Computed values

PBEsol run on Zn₃Zr₂Hf (P4/mmm) finished: lowest optical phonon frequency at Γ (imaginary shown as negative) = 87.07 cm-1
SevenNet-l3i5 (machine-learned potential) run on LaZnSi (P63/mmc) finished: lowest optical phonon frequency at Γ (imaginary shown as negative) = 64.41 cm-1
PET-OMAD-S (machine-learned potential) run on TiTa2C2 (C2/c) finished: lowest optical phonon frequency at Γ (imaginary shown as negative) = 108.7 cm-1
PBEsol run on MgNaRbO₂ (C2/c) finished: lowest optical phonon frequency at Γ (imaginary shown as negative) = 53.68 cm-1
SevenNet-0 (machine-learned potential) run on RuNb₃Ta₂ (Cmmm) finished: lowest optical phonon frequency at Γ (imaginary shown as negative) = 43.40 cm-1
Stillinger-Weber (force field) run on ZnHg₂Cd₂S₅ (Cm) finished: lowest optical phonon frequency at Γ (imaginary shown as negative) = 59.95 cm-1
PBEsol run on Ga₃NiCo₂ (P4/mmm) finished: lowest optical phonon frequency at Γ (imaginary shown as negative) = 113.4 cm-1
PBEsol run on HfFePtAl (F-43m) finished: lowest optical phonon frequency at Γ (imaginary shown as negative) = 155.6 cm-1
PBEsol run on Nb₃TiC₂N₂ (I4/mmm) finished: lowest optical phonon frequency at Γ (imaginary shown as negative) = 166.1 cm-1
PBEsol run on Cu₄Ni₂Sc (I4/mmm) finished: lowest optical phonon frequency at Γ (imaginary shown as negative) = 112.8 cm-1
SevenNet-l3i5 (machine-learned potential) run on AuHfN (R-3m) finished: lowest optical phonon frequency at Γ (imaginary shown as negative) = 50.26 cm-1
PBEsol run on Pt₂FeW (I4/mmm) finished: lowest optical phonon frequency at Γ (imaginary shown as negative) = 93.90 cm-1
PET-MAD-S 1.6 (machine-learned potential) run on Ga₅YLa₄ (P4/mmm) (remark: doubtful: it relaxed to a cell whose proportions differ from the given one's by over 8%) finished: lowest optical phonon frequency at Γ (imaginary shown as negative) = 35.99 cm-1
PET-MAD-S 1.6 (machine-learned potential) run on Zr3SiN (Cmcm) finished: lowest optical phonon frequency at Γ (imaginary shown as negative) = 119.7 cm-1
PBEsol run on Pb5Se4Te (I4/mmm) finished: lowest optical phonon frequency at Γ (imaginary shown as negative) = 18.81 cm-1
PBEsol run on Ga₂Ir₂ScMg (P-3m1) finished: lowest optical phonon frequency at Γ (imaginary shown as negative) = 76.90 cm-1
PBEsol run on Pd₂ZrMg (P4/mmm) finished: lowest optical phonon frequency at Γ (imaginary shown as negative) = 96.12 cm-1
PET-OMat-S (machine-learned potential) run on SnIn₆Ba₂ (P-3m1) finished: lowest optical phonon frequency at Γ (imaginary shown as negative) = 35.73 cm-1
MACE-MPA-0 (machine-learned potential) run on TiCo3Al2 (P4/mmm) finished: lowest optical phonon frequency at Γ (imaginary shown as negative) = 140.2 cm-1
rVV10 run on In₂Ca₂S₅ (P-3m1) finished: lowest optical phonon frequency at Γ (imaginary shown as negative) = 29.91 cm-1
PBEsol run on In₄IrLa (Pmma) finished: lowest optical phonon frequency at Γ (imaginary shown as negative) = 50.47 cm-1
MACE-MPA-0 (machine-learned potential) run on SrTeO₄ (P2/c) finished: lowest optical phonon frequency at Γ (imaginary shown as negative) = 65.18 cm-1
PBEsol run on AlAg₃Au₄ (P4/mmm) finished: lowest optical phonon frequency at Γ (imaginary shown as negative) = 40.80 cm-1
PBEsol run on AuV₄C₂S (P-6m2) finished: lowest optical phonon frequency at Γ (imaginary shown as negative) = 79.19 cm-1